Simulation summary

crystal & symmetry & case & functional & remark & result \\
\hline
amorphous In-Ga-O with In:Ga = 1:5 & - & Ga atom (bonded to 4 O at 1.81 to 1.88 Å) (the lower in coupling of 2 such), melt-quench model no. 8, without defects & LAK on r²SCAN geometries & such values missed their lab check; a learned potential made the glass & ⁷¹Ga quadrupolar coupling constant C_Q 13.5 MHz \\
Mo/Si-terminated tetragonal MoSi$_2$(110) surface with subsurface interstitial N & - & 1.9 nitrogen atoms per nm², in the most stable of the sites lying 2.15 to 4.3 Å under the surface & BEEF-vdW on rescaled rev-vdW-DF2 geometries & the same calculation in rev-vdW-DF2 missed its lab check on pure metals & absorption energy of N relative to NH$_3$(g) − 3/2 H$_2$(g) (negative = exothermic) 3.58 eV; relative energy vs. surface N 3.93 eV \\
hydroxylated (101) face of α-cristobalite SiO$_2$ with 4.9 OH nm⁻² present as single silanols & - & band of the O-H stretch of OH bonded to In (one mode per cell) at the reacting site after the step In-O-H* + HfCl4 → In-O-HfCl3* + HCl (earlier: InMe3 binds at O-H and loses Me as CH4, then H2O replaces the grafted group's Me with OH, releasing CH4 (twice)), 1.6 nm² surface cell & PBEsol & not checked against measurements; another conformer than in r2SCAN+rVV10; the product may have lower forms; rough, from few k-points & sum of the two in-plane components of the infrared intensity per cell 69 km/mol \\
step Rh(acac)3* → Rh(acac)2* + acac* on the (211) face of rhodium precovered by 5.6 NH adsorbates per nm² & - & 1.78 nm² cell, acac: acetylacetonate & rev-vdW-DF2 & this method missed its lab check on clean surfaces' barriers; DFT didn't follow the whole path; it binds differently on the clean surface; the clean surface's value is doubtful & ΔΔE_TS (covered − clean, each vs. gas phase) 1.80 eV \\
monoclinic ZrO$_2$ & P2$_1$/c, No. 14 & Mg-vacancy pair (Mg$_{\mathrm{Zr}}$–V$_{\mathrm{O}}$), charge +1, spin 1/2, on the O site with 3 Zr at a mean 2.09 Å, about C1 symmetry, nucleus: O with 2 Zr at 2.01 to 2.12 Å and 1 Mg at 2.12 Å, 2.57 Å from the atom with the most spin & r²SCAN on HSE06 geometries & this charge is never the stable one & C$_Q$(¹⁷O) 1.86 MHz; Voronoi spin population of the atom 0.100 electrons \\
bixbyite In$_2$O$_3$ & Ia$\bar{3}$, No. 206 & Mg-F pair (Mg$_{\mathrm{In}}$–F$_{\mathrm{i}}$), charge -1, spin 1/2, on the In site with 6 O at a mean 2.18 Å, about C1 symmetry, nucleus: In with 6 O at 2.13 to 2.26 Å, 2.26 Å from the atom with the most spin & HSE06 & a lower, rearranged state exists & quadrupolar coupling constant C$_Q$ of ¹¹⁵In 99.2 MHz; quadrupole asymmetry parameter 0.49; Voronoi spin population of the atom -0.004 electrons; l = 0 projected spin population in the atom's PAW sphere -0.003 electrons; p-orbital spin population in the atom's PAW sphere -0.004 electrons \\
lone Na adatom on H/Si(111) with every first-layer Si atom bearing one H & - & - & r²SCAN+rVV10 & may depend on the cell and k-mesh & nearest H neighbor distance at the minimum-energy binding site 2.27 Å; Δz from the clean surface's topmost atom, at the most stable binding site 0.36 Å; abs(μ$_{spin}$) on the adatom (Hirshfeld, lowest site) 0.00 Bohr magnetons \\
reaction Ru(C6H6)(tmm)* → Ru(tmm)* + C6H6* on Ru(0001) precovered with 7.5 CO per nm² & - & 1.59 nm² cell, tmm: trimethylenemethane & harmonic transition-state theory on optB88-vdW//rev-vdW-DF2 & the same calculation in rev-vdW-DF2 missed its lab check on clean surfaces' barriers; DFT didn't follow the whole path; may be too fast, as any rise to the separated fragments isn't counted & base-10 logarithm of the forward reaction rate constant in s⁻¹ at 200 °C 2.2; base-10 logarithm of the forward reaction rate constant in s⁻¹ at 300 °C 4.0; base-10 logarithm of the forward reaction rate constant in s⁻¹ at 400 °C 5.3 \\
h-BN & - & Be-C pair (Be$_{\mathrm{B}}$–C$_{\mathrm{B}}$), at the measured lattice, charge -1, spin 1/2, about Cs symmetry, nucleus: B with 3 N at 1.41 to 1.48 Å, 2.47 Å from the atom with the most spin & PBEsol on HSE06 geometries & - & a$_{iso}$(¹¹B) 3.67 MHz; A$_{dip}$(¹¹B) (A∥ = A$_{iso}$ + 2A_dip) 5.31 MHz; ¹¹B nuclear quadrupole coupling eQV_zz/h 2.89 MHz; Voronoi spin population of the atom 0.077 electrons \\
product complex of the gas-phase protolysis Co(EtCp)2 + CH3OH → Co(CH3O)(EtCp) + EtCpH & - & doublet; EtCpH: 1-ethylcyclopentadiene & ωB97X-D3(BJ) & - & Co-C bond length (bond that breaks during the reaction) 2.10 Å; bond order (Mayer) of the Co–C bond broken on going from reactants to products 1.08; H-O bond length (bond that breaks during the reaction) 4.53 Å; bond order (Mayer) of the H–O bond broken on going from reactants to products 0.00; Co-O bond distance (bond that forms during the reaction) 1.80 Å; Mayer bond index of the Co-O bond that the reaction creates 0.91 \\
Ga-on-Al substitution close to the Al$_2$O$_3$/Al$_{0.25}$Ga$_{0.75}$N(0001) heterointerface & - & Ga-face (0001) Al$_{0.25}$Ga$_{0.75}$N/a-Al$_2$O$_3$ interface 1, site 4.8 Å into the Al$_2$O$_3$, bonded to 4 O & r2SCAN & one site in one model; one charge is only metastable; the glass itself may hold the carrier; the same calculation in HSE06 missed its lab check & thermodynamic charge-state transition energy (0/-1) from the valence band top of Al$_{0.25}$Ga$_{0.75}$N 3.51 eV; thermodynamic charge-state transition energy (0/-2) from the valence band top of Al$_{0.25}$Ga$_{0.75}$N 3.21 eV; thermodynamic charge-state transition energy (-1/-2) from the valence band top of Al$_{0.25}$Ga$_{0.75}$N 2.90 eV \\
the aqueous cleavage of the In-O bond of In(OH)2(H2O)-OSi(OH)3 (a cluster model of a silicate of In) by H3PO4 & - & 3 further explicit waters, etchant at 1 mol/L, a path on which the metal first binds the new group & ωB97M-V/C-PCM//B3LYP-D4 & this method missed its lab check; includes the metal's uptake of water; the metal may hold too few waters; forms with a further bridge, which can be much lower, were left out & G$_{rel}$ of the product complex (25 °C, reference: infinitely separated reactants) -71.6 kJ/mol \\
GaP & - & substitutional Ti on the Ga site (Ti$_{\mathrm{Ga}}$), charge -1, spin 1, about Td symmetry, nucleus: Ti with 4 P at 2.45 Å, part of the defect and with the most spin & r²SCAN on HSE06 geometries & transition-metal guests' couplings missed their lab check; the orbital term is left out, and may be large; in a test radical the isotropic part was over 25% off the all-electron value & dipolar hyperfine constant T for ⁴⁷Ti (A∥ = a$_{iso}$ + 2T) 0.00 MHz \\
amorphous InGaZnO4 (cooled at 3 K/ps) & - & O atom (neighbours Ga at 1.82 Å (which has 4 O), Zn at 1.98 Å (4 O), Zn at 2.02 Å (5 O), Zn at 2.11 Å (5 O)), defect-free, quenched sample 6, 1 eV broadening, energy scale calibrated to ZnO's measured peak & r²SCAN with half a core hole & not checked against measurements; a learned potential made the glass & O K-edge XAS peak cross-section (1st of 2 peaks) 0.78 Mb; cross section at the 2nd of 2 maxima in the O K-edge NEXAFS 1.18 Mb \\
the gas-phase reaction ReCp(CO)2(NCMe) → ReCp(CO)2 + MeCN & - & NCMe: acetonitrile & a collision-limit estimate on ωB97M-V//PBE0-D3(BJ) & not checked against measurements & common logarithm of an upper bound on the high-pressure-limit rate constant in s⁻¹ at 200 °C -0.4; common logarithm of an upper bound on the high-pressure-limit rate constant in s⁻¹ at 300 °C 2.8 \\
BF$_3$/Ir(100) adsorption system & - & - & detailed balance with unit sticking on rev-vdW-DF2 & this method missed its lab check on binding energies & log10 of the rate constant for desorption in s⁻¹ at 200 °C 12.9; log10 of the rate constant for desorption in s⁻¹ at 300 °C 13.0; log10 of the rate constant for desorption in s⁻¹ at 400 °C 13.1 \\